Simulation summary

ordered Sn0.5Ge0.5Te in Cm, No. 8, temperature: 300 | r2SCAN meta-GGA | κL along the highest-κ direction at 300 K (r2SCAN, BTE): 1.91 W m⁻¹ K⁻¹ | lattice contribution to the thermal conductivity at 300 K (directional average, single isotope per element, r2SCAN + BTE): 1.62 W m⁻¹ K⁻¹ | τ_4ph⁻¹/τ_tot⁻¹ for heat-carrying modes (r2SCAN-BTE, T = 300 K): 14.4 % | phonon mean-free-path at a normalised accumulated thermal conductivity of 0.5 at 300 K (Peierls–Boltzmann equation, r²SCAN): 10.6 nm | κ_lat along the a axis at 300 K from the phonon Boltzmann equation in r2SCAN: 1.08 W m⁻¹ K⁻¹ | b-axis lattice thermal conductivity at 300 K from the Boltzmann transport equation with r2SCAN: 1.91 W m⁻¹ K⁻¹
Al4Si3O12 in Pnma, No. 62 | r2SCAN meta-GGA | κL along the highest-κ direction at 300 K (r2SCAN, BTE): 7.18 W m⁻¹ K⁻¹
LaY3Rh3PtSbTe3 in R3m, temperature: 300 | r²SCAN+rVV10 | κL along the highest-κ direction at 300 K (r2SCAN, BTE): 1.89 W m⁻¹ K⁻¹ | lattice contribution to the thermal conductivity at 300 K (directional average, single isotope per element, r2SCAN + BTE): 1.84 W m⁻¹ K⁻¹ | τ_4ph⁻¹/τ_tot⁻¹ for heat-carrying modes (r2SCAN-BTE, T = 300 K): 9.2 % | phonon mean-free-path at a normalised accumulated thermal conductivity of 0.5 at 300 K (Peierls–Boltzmann equation, r²SCAN): 22.0 nm | κ_lat along the a axis at 300 K from the phonon Boltzmann equation in r2SCAN: 1.80 W m⁻¹ K⁻¹ | b-axis lattice thermal conductivity at 300 K from the Boltzmann transport equation with r2SCAN: 1.80 W m⁻¹ K⁻¹
Si13As9 in P2/m, No. 10, temperature: 300 | r2SCAN meta-GGA | κL along the highest-κ direction at 300 K (r2SCAN, BTE): 50.07 W m⁻¹ K⁻¹ | lattice contribution to the thermal conductivity at 300 K (directional average, single isotope per element, r2SCAN + BTE): 24.22 W m⁻¹ K⁻¹ | τ_4ph⁻¹/τ_tot⁻¹ for heat-carrying modes (r2SCAN-BTE, T = 300 K): 8.0 % | phonon mean-free-path at a normalised accumulated thermal conductivity of 0.5 at 300 K (Peierls–Boltzmann equation, r²SCAN): 199.6 nm | κ_lat along the a axis at 300 K from the phonon Boltzmann equation in r2SCAN: 17.73 W m⁻¹ K⁻¹ | b-axis lattice thermal conductivity at 300 K from the Boltzmann transport equation with r2SCAN: 50.07 W m⁻¹ K⁻¹
CuAu3Ga2Al2Te8 in P-4, No. 81, temperature: 300 | r2SCAN meta-GGA | κL along the highest-κ direction at 300 K (r2SCAN, BTE): 0.37 W m⁻¹ K⁻¹ | lattice contribution to the thermal conductivity at 300 K (directional average, single isotope per element, r2SCAN + BTE): 0.35 W m⁻¹ K⁻¹ | τ_4ph⁻¹/τ_tot⁻¹ for heat-carrying modes (r2SCAN-BTE, T = 300 K): 26.6 % | phonon mean-free-path at a normalised accumulated thermal conductivity of 0.5 at 300 K (Peierls–Boltzmann equation, r²SCAN): 3.7 nm | κ_lat along the a axis at 300 K from the phonon Boltzmann equation in r2SCAN: 0.37 W m⁻¹ K⁻¹ | b-axis lattice thermal conductivity at 300 K from the Boltzmann transport equation with r2SCAN: 0.37 W m⁻¹ K⁻¹
Au3InO6 in R-3m, No. 166, temperature: 300 | r²SCAN+rVV10 | κL along the highest-κ direction at 300 K (r2SCAN, BTE): 33.87 W m⁻¹ K⁻¹ | lattice contribution to the thermal conductivity at 300 K (directional average, single isotope per element, r2SCAN + BTE): 23.21 W m⁻¹ K⁻¹ | τ_4ph⁻¹/τ_tot⁻¹ for heat-carrying modes (r2SCAN-BTE, T = 300 K): 5.4 % | phonon mean-free-path at a normalised accumulated thermal conductivity of 0.5 at 300 K (Peierls–Boltzmann equation, r²SCAN): 90.0 nm | κ_lat along the a axis at 300 K from the phonon Boltzmann equation in r2SCAN: 33.87 W m⁻¹ K⁻¹ | b-axis lattice thermal conductivity at 300 K from the Boltzmann transport equation with r2SCAN: 33.87 W m⁻¹ K⁻¹
ScTi4Ni4CuGe5 in Imm2, No. 44, temperature: 300 | r2SCAN meta-GGA | κL along the highest-κ direction at 300 K (r2SCAN, BTE): 17.15 W m⁻¹ K⁻¹ | lattice contribution to the thermal conductivity at 300 K (directional average, single isotope per element, r2SCAN + BTE): 16.20 W m⁻¹ K⁻¹ | τ_4ph⁻¹/τ_tot⁻¹ for heat-carrying modes (r2SCAN-BTE, T = 300 K): 3.5 % | phonon mean-free-path at a normalised accumulated thermal conductivity of 0.5 at 300 K (Peierls–Boltzmann equation, r²SCAN): 47.9 nm | κ_lat along the a axis at 300 K from the phonon Boltzmann equation in r2SCAN: 16.89 W m⁻¹ K⁻¹ | b-axis lattice thermal conductivity at 300 K from the Boltzmann transport equation with r2SCAN: 17.15 W m⁻¹ K⁻¹
CdIn2SnP4 in I-42m, temperature: 300 | r2SCAN meta-GGA | κL along the highest-κ direction at 300 K (r2SCAN, BTE): 27.48 W m⁻¹ K⁻¹ | lattice contribution to the thermal conductivity at 300 K (directional average, single isotope per element, r2SCAN + BTE): 28.43 W m⁻¹ K⁻¹ | τ_4ph⁻¹/τ_tot⁻¹ for heat-carrying modes (r2SCAN-BTE, T = 300 K): 18.4 % | phonon mean-free-path at a normalised accumulated thermal conductivity of 0.5 at 300 K (Peierls–Boltzmann equation, r²SCAN): 468.8 nm | κ_lat along the a axis at 300 K from the phonon Boltzmann equation in r2SCAN: 27.27 W m⁻¹ K⁻¹ | b-axis lattice thermal conductivity at 300 K from the Boltzmann transport equation with r2SCAN: 27.27 W m⁻¹ K⁻¹
K2Al4GeSiAs2 in P3m1, temperature: 300 | r²SCAN+rVV10 | κL along the highest-κ direction at 300 K (r2SCAN, BTE): 8.04 W m⁻¹ K⁻¹ | lattice contribution to the thermal conductivity at 300 K (directional average, single isotope per element, r2SCAN + BTE): 6.08 W m⁻¹ K⁻¹ | τ_4ph⁻¹/τ_tot⁻¹ for heat-carrying modes (r2SCAN-BTE, T = 300 K): 11.2 % | phonon mean-free-path at a normalised accumulated thermal conductivity of 0.5 at 300 K (Peierls–Boltzmann equation, r²SCAN): 24.7 nm | κ_lat along the a axis at 300 K from the phonon Boltzmann equation in r2SCAN: 8.04 W m⁻¹ K⁻¹ | b-axis lattice thermal conductivity at 300 K from the Boltzmann transport equation with r2SCAN: 8.04 W m⁻¹ K⁻¹
Ba3LaBi3 in R3c, No. 161, temperature: 300 | r2SCAN meta-GGA | κL along the highest-κ direction at 300 K (r2SCAN, BTE): 0.99 W m⁻¹ K⁻¹ | lattice contribution to the thermal conductivity at 300 K (directional average, single isotope per element, r2SCAN + BTE): 0.95 W m⁻¹ K⁻¹ | τ_4ph⁻¹/τ_tot⁻¹ for heat-carrying modes (r2SCAN-BTE, T = 300 K): 10.4 % | phonon mean-free-path at a normalised accumulated thermal conductivity of 0.5 at 300 K (Peierls–Boltzmann equation, r²SCAN): 12.9 nm | κ_lat along the a axis at 300 K from the phonon Boltzmann equation in r2SCAN: 0.92 W m⁻¹ K⁻¹ | b-axis lattice thermal conductivity at 300 K from the Boltzmann transport equation with r2SCAN: 0.92 W m⁻¹ K⁻¹
BeGa2GeN4 in I-4, No. 82 | r²SCAN+rVV10 | κL along the highest-κ direction at 300 K (r2SCAN, BTE): 79.32 W m⁻¹ K⁻¹ | gain in phonon thermal conductivity at 300 K on removing isotope scattering (r2SCAN with a dispersion correction): 14.5 %
InSb, temperature: 300 | r²SCAN+rVV10 | κL along the highest-κ direction at 300 K (r2SCAN, BTE): 15.72 W m⁻¹ K⁻¹ | lattice contribution to the thermal conductivity at 300 K (directional average, single isotope per element, r2SCAN + BTE): 15.84 W m⁻¹ K⁻¹ | Γ_4ph/Γ_total of heat-carrying phonons (r2SCAN+vdW, 300 K): 24 % | phonon mean-free-path at a normalised accumulated thermal conductivity of 0.5 at 300 K (Peierls–Boltzmann equation, r²SCAN): 341.1 nm | κ_lat along the a axis at 300 K from the phonon Boltzmann equation in r2SCAN: 15.72 W m⁻¹ K⁻¹ | b-axis lattice thermal conductivity at 300 K from the Boltzmann transport equation with r2SCAN: 15.72 W m⁻¹ K⁻¹; vs experiment: thermal conductivity 0.18 W/(cm K) (300 K)